compound & symmetry & case & theory & remark & result \\
\hline
α-quartz SiO2 & P3221 & vacancy of Si next to interstitial H, charge 0, spin 1/2, about C1 symmetry, nucleus: O with 1 O at 1.33 Å and 1 Si at 1.71 Å, part of the defect, 1.33 Å from the atom with the most spin & r2SCAN on HSE06 geometries & - & ¹⁷O quadrupolar coupling constant C_Q -12.8 MHz; spin density integrated over the atom's Voronoi cell 0.271 electrons \\
β-ZrF4(100) bearing one additional ZrF4 unit & - & ligand transfer F* + SiCl4 → Cl* + SiFCl3, which hands Cl to the added Zr atom (originally bonded to 6 F), cell area 1.54 nm² & transition-state theory on ωB97M-V//r2SCAN+rVV10 & r2SCAN+rVV10 missed its lab check on barriers & common logarithm of the reaction frequency per free site in s⁻¹ at 150 °C, gas supplied at 1 Torr -3.4; common logarithm of the reaction frequency per free site in s⁻¹ at 250 °C, gas supplied at 1 Torr -2.7; common logarithm of the reaction frequency per free site in s⁻¹ at 350 °C, gas supplied at 1 Torr -2.2; log10 of the unimolecular rate constant in s⁻¹ at 150 °C, adsorbed state to transition state 3.1; log10 of the unimolecular rate constant in s⁻¹ at 250 °C, adsorbed state to transition state 4.6; log10 of the unimolecular rate constant in s⁻¹ at 350 °C, adsorbed state to transition state 5.6 \\
isolated system of one neutral krypton atom and one neutral niobium atom & - & lowest state found, referenced to the free atoms & scalar-relativistic MP2 & not checked against measurements & interatomic potential at 2.6 Å 0.081 eV; interatomic potential at 2.8 Å -0.037 eV \\
Ti5P3 & Pnma & - & RPBE//rev-vdW-DF2 & not checked against measurements & ΔG_f(200 °C) in the harmonic approximation, relative to solid Ti and black P -1.089 eV per atom; ΔG_f(300 °C) in the harmonic approximation, relative to solid Ti and black P -1.084 eV per atom; ΔG_f(400 °C) in the harmonic approximation, relative to solid Ti and black P -1.079 eV per atom \\
Si(100)-(2×1):H with H–Si–Si–H dimers & - & Ga atom (in Cl3Ga; bonded to 3 Cl, and to Si of the surface) of reacted GaCl3 (inserted into a surface Si-Si bond), adsorbate coverage of 0.85 per nm² & HSE06 ΔSCF on r2SCAN+rVV10 geometries & its lab check passed, but had no case like this; its calibration, in a metal, may not carry over; other products may be lower & Ga 2p3/2 binding energy (referenced to the vacuum level of the adsorbate-free surface, calibrated to one measured line) 1122.52 eV \\
gas-phase reaction InCl2(NiPr2) → InHCl2 + iPrN=CMe2 & - & - & ωB97M(2)//PBE0-D3(BJ) & not checked against measurements & ΔH_rxn at 298 K 80.5 kJ/mol \\
rock salt Zn0.67Mg0.33O with Ge on 2.08% of the cation sites and compensating vacancies on 2.08% of the cation sites & - & stress-free, one quasi-random Zn30Mg16GeO48 cell & HSE06 on r2SCAN+rVV10 geometries & this method missed its lab check & theoretical energy band gap (counting any defect levels) 3.47 eV \\
NiSi & Pnma & Nb_Si & LAK + defect scattering theory & not checked against measurements & orientationally averaged specific residual resistivity (dilute limit) 34.4 μΩ cm per at.% \\
Ge in place of one Sc atom in the top plane of the Sc-terminated ScSi(010) surface & - & axes c < a < b & RPBE on rescaled rev-vdW-DF2 geometries & the same calculation in rev-vdW-DF2 missed its lab check on pure metals; run without spin, though it may be magnetic & reaction energy ΔE for host + Ge(s) → Ge-substituted host + Sc(s) 1.84 eV \\
BH2Cl(ads) on Co(0001) & - & - & detailed balance with unit sticking on optB88-vdW//rev-vdW-DF2 & the same calculation in rev-vdW-DF2 missed its lab check on binding energies & log10 of the desorption rate constant in s⁻¹ at 200 °C -2.5; log10 of the desorption rate constant in s⁻¹ at 300 °C 0.9; log10 of the desorption rate constant in s⁻¹ at 400 °C 3.2 \\
wurtzite-structure AlN with 25% of its cation sites occupied by Sc & - & (0001) film, biaxial strain ε = 0%, one quasi-random cation arrangement in an Al36Sc12N48 cell & DFT-PBEsol & not checked against measurements & low-frequency dielectric constant for E ⊥ c, clamped cell 9.58; static dielectric tensor component ε_33 at fixed strain 12.80 \\
reaction Al(C2H5)3* → Al(C2H5)2* + C2H5* on Al/Ni-terminated NiAl(110) precovered with 6.4 CO per nm² & - & A = 0.94 nm² & rev-vdW-DF2 & this method missed its lab check on clean surfaces' barriers; the saddle has no imaginary mode on a rigid slab; it binds differently on the clean surface & ΔΔE_TS (covered − clean, each vs. gas phase) 0.48 eV \\
SiF* → F* + Si* on Ir(111) & - & - & RPBE//rev-vdW-DF2 & not checked against measurements & reaction energy for separately adsorbed reactants and products 2.07 eV \\
shorted PbTiO3-based FeCAP (P4mm phase, (001) orientation) with Pt(001) electrodes & - & PbO-terminated film of 17 cation planes under -2% biaxial strain, fcc Pt electrodes coherently strained to the film, sharp interfaces, monodomain & TASK on r2SCAN+rVV10 geometries & the same calculation in r2SCAN+rVV10 missed its lab check; includes any change in the interface's bonding & n-type SBH difference between polarization states (away from minus toward the electrode) 0.83 eV \\
amorphous HfO2 surface with an OH density of 6.7 nm⁻² & - & reaction [C4H10O3P]H* + Hf(NEtMe)4 → [C4H10O3P]Hf(NEtMe)3* + HNEtMe (Hf(NEtMe)4 = tetrakis(ethylmethylamido)hafnium) at a full inhibitor layer of butylphosphonic acid (bound by BuPO3H2 + OH* → PC4H10O3* + H2O; 3.3 per nm²), supercell area of 1.19 nm² & rev-vdW-DF2//r2SCAN+rVV10 & not checked against measurements; from a constrained structure, not a true saddle; one patch of a glass that a learned potential made & saddle-point energy relative to the isolated reactants -0.11 eV; transition-state energy relative to the adsorbed state 0.62 eV \\
scandium-doped AlN, rocksalt phase, doping level 16.7% of cation sites & - & stress-free, Al40Sc8N48 SQS supercell, one configuration & r2SCAN+rVV10 & - & unit-cell volume per cation site 17.57 Å³ \\
extra N atom at an interstitial site in a stack of amorphous HfO2 between TaN(001) electrodes & - & 2.1 Å from the outermost atomic plane of the electrode at interface 1, 8.0×10¹³ cm⁻² & DFT-HSE06 & one site in one model; not checked against measurements & formation energy with the electron reservoir at the electrode Fermi level and N2 molecules as the atomic reservoir -2.75 eV \\
amorphous In-Zn oxide (In:Zn = 1:1) & - & O atom (neighbours Zn at 1.92 Å (which has 4 O), In at 2.18 Å (6 O), In at 2.23 Å (5 O), In at 2.38 Å (3 O); 3.76 Å from the defect) at an O vacancy (charge 0; the missing O was bonded to 2 In and 1 Zn; nearest metals In at 1.7 Å, Zn at 2.0 Å, In at 2.2 Å, In at 3.1 Å and Zn at 3.8 Å), 1 eV broadening, energy scale calibrated to ZnO's measured peak & r2SCAN with a full core hole & such values missed their lab check; a learned potential made the glass & leading-edge position of the O K-edge XAS at σ_abs = 0.25 Mb 531.59 eV; intensity-weighted mean energy of the O K-edge absorption (528–548 eV) 538.14 eV; O K-edge XAS peak position (1st of 4 peaks) 533.0 eV; position of the 2nd of 4 oxygen K-edge absorption peaks 535.2 eV; E_peak (O K-edge absorption, peak 3 of 4) 537.5 eV; O K-edge XANES peak energy (peak 4 of 4) 541.0 eV \\
amorphous In-Ga-Zn-O (In:Ga:Zn = 2:1:2) & - & In atom (neighbours O at 2.10, 2.10, 2.11, 2.17 and 2.32 Å; nearest metal Zn at 3.08 Å; 5.3 Å from the defect) at an O vacancy (charge +1; the missing O was bonded to 3 In; nearest metals In at 2.1 Å, In at 2.2 Å, In at 2.6 Å, In at 3.3 Å and Zn at 3.5 Å) & LAK on r2SCAN geometries & not checked against measurements; a learned potential made the glass; the isotropic part lacks core polarization; this form is never the stable one in HSE06 & A_iso(¹¹⁵In) 46.5 MHz; principal hyperfine parameter A_ii of ¹¹⁵In (smallest in magnitude) 45.8 MHz; ¹¹⁵In hyperfine interaction along the principal axis of second-strongest coupling 45.9 MHz; largest-magnitude principal value of the ¹¹⁵In hyperfine tensor 47.8 MHz \\
aqueous cleavage of the Si-H bond of Si(OSiH3)3-H (a cluster model of silicon's native oxide) by water (helped by H3PO4) & - & 3 extra explicit H2O, [etchant] = 1 M, associative pathway & r2SCAN-D4/SMD//B3LYP-D4 & this method missed its lab check; in ωB97M-V/SMD it lies below a neighboring minimum, so is no barrier from that side & Gibbs energy of activation Δ‡G for TS1 measured from the isolated reactants (formation of the Si-O bond, 25 °C) 70.1 kJ/mol \\
cation–anion codoped Pca2₁ ZrO2 (Ga on 6.25% of cation sites, F on 3.12% of anion sites) & - & stress-free, Zr30Ga2O62F2 SQS supercell, one configuration & DFT-HSE06 & not checked against measurements & a 5.287 angstrom; lattice parameter b 5.048 angstrom; c lattice parameter 5.074 angstrom \\
formation of adsorbed cyclopentadiene and H* from cyclo[CH2CH2CHCHCH]* on Rh(211) & - & - & rev-vdW-DF2 & - & stretched C-H bond length in the TS geometry (bond breaking) 1.46 angstrom; transition-state imaginary-mode wavenumber with immobile slab atoms, sign dropped 780 1/cm; net atomic Bader charges summed over the adsorbate in the transition state -0.02 e; ZPE difference between transition state and initial state -0.13 eV \\
gaseous Ir(EtCp) & - & name: (ethylcyclopentadienyl)iridium & CCSD(T)//ωB97X-D3(BJ) & not checked against measurements & IE_v 6.36 eV; adiabatic IP 6.25 eV; vertical electron affinity 1.10 eV; electron affinity E(optimized neutral) − E(optimized anion) 1.22 eV; vertical detachment energy (VDE) of the anion 1.36 eV \\
amorphous Al2O3 surface with an OH density of 7.2 nm⁻² & - & MoO2Cl2 adsorbed on a full inhibitor layer of CF3COOH (bound by CF3COOH + OH* → C2O2F3* + H2O; 3.6 per nm²), supercell area of 1.11 nm² & rev-vdW-DF2//r2SCAN+rVV10 & not checked against measurements; one patch of a glass that a learned potential made; the slab has a lower form & non-dissociative adsorption energy (negative if bound) -0.49 eV \\
Sr adatom on a free-standing 1H-WS2 monolayer containing a single top-layer S vacancy & - & as adsorbed, incident from above, supercell with 80 atoms in the sheet & r2SCAN+rVV10 & - & energy of the highest occupied state referenced to the atom-side vacuum level -4.33 eV; LUMO energy relative to the vacuum level on the atom's side -3.59 eV \\
amorphous In-Ga-Zn-O (In:Ga:Zn = 1:3:2) & - & O atom (bonded to 1 In, 1 Ga and 1 Zn; to 1 In, 1 Ga and 2 Zn without the defect; 3.18 Å from the defect) at an O vacancy (charge 0; the missing O was bonded to 2 In and 1 Ga; nearest metals Ga at 1.6 Å, In at 1.7 Å, In at 2.2 Å, Zn at 2.7 Å and Ga at 2.7 Å) & DFT-r2SCAN & not checked against measurements; a learned potential made the glass; with the core hole its sign may differ & initial-state contribution to the O 1s binding energy shift from the average over O atoms in the defect-free film 0.00 eV; O 1s BE shift (initial state only, same atom, defective minus pristine) -0.26 eV \\
outward O diffusion at Al-terminated θ-CuAl2(001) & - & O coverage 9.6 atoms/nm² (7 per cell), most weakly bound atom moving from its most stable subsurface site (depth ≤ 2.15 Å) to its most stable surface site, the rest staying adsorbed & r2SCAN+rVV10 + harmonic transition-state theory on rescaled rev-vdW-DF2 geometries and vibrations & not checked against measurements; the layer reconstructs the surface, and other reconstructions may be lower; a host atom moved far off its site; a whole plane shifted sideways, so it may depend on the slab's size & log₁₀(k/s⁻¹) at 200 °C 3.5; log₁₀(k/s⁻¹) at 300 °C 5.2; log₁₀(k/s⁻¹) at 400 °C 6.4 \\
aqueous half-reaction [Ir(OH)2(H2O)4]²⁺ + H⁺ + e⁻ ⇌ [Ir(OH)(H2O)5]²⁺ & - & - & LC-ωPBE-D3(BJ)/SMD//B3LYP-D4 with no outer waters & the same calculation in ωB97M-V/SMD missed its lab check; the method's mean absolute error on like measurements is 0.44 V & standard electrode potential relative to the standard hydrogen electrode (SHE) 1.23 V \\
zinc-blende Ge0.5Si0.5 & - & Y_Si & DFT-HSE06 & not converged with the cell's size; a charge may not be stable; not checked against measurements & (0/+1) CTL above the VBM 0.25 eV; (0/+1) CTL below the CBM 0.84 eV; (−1/0) CTL above the VBM 0.35 eV; (−1/0) CTL below the CBM 0.75 eV \\
amorphous phase of InGaZnO4 (270 K/ps quench) & - & Zn atom (bonded to 4 O; 3.69 Å from the defect) at an O vacancy (charge 0; the missing O was bonded to 2 In, 1 Ga and 1 Zn; nearest metals Ga at 1.5 Å, Zn at 2.2 Å, In at 2.3 Å, In at 2.8 Å and Ga at 3.3 Å) & DFT-r2SCAN & not checked against measurements; a learned potential made the glass; with the core hole its sign may differ & initial-state contribution to the Zn 1s binding energy shift from the average over Zn atoms in the defect-free film 0.10 eV; Zn 1s BE shift (initial state only, same atom, defective minus pristine) -0.20 eV \\
isolated system of one neutral neon atom and one neutral vanadium atom & - & lowest state found, referenced to the free atoms & scalar-relativistic LDA & not checked against measurements & interatomic potential at 0.125 Å 11289.7 eV; interatomic potential at 0.15 Å 8206.8 eV; interatomic potential at 0.2 Å 4696.0 eV; interatomic potential at 0.25 Å 2922.3 eV; interatomic potential at 0.3 Å 1954.5 eV; interatomic potential at 0.35 Å 1381.8 eV \\
Si–O bond cleavage in the silicon oxynitride cluster model Si(NH2)2(OH)-OSiH3 by H3PO4 in aqueous solution & - & 3 extra explicit H2O, [etchant] = 1 M, associative pathway & LC-ωPBE-D3(BJ)/SMD//B3LYP-D4 & this method missed its lab check & relative free energy ΔG of the adduct INT3 at 25 °C with the separated reactants as reference -55.1 kJ/mol; free energy of the adduct INT4 relative to the isolated reactants at 25 °C -14.8 kJ/mol; free-energy difference at 25 °C (fifth transition state, with Si–O cleavage, minus separated reactants) 11.0 kJ/mol; ΔG of the product complex vs. separated reactants (25 °C) 1.8 kJ/mol \\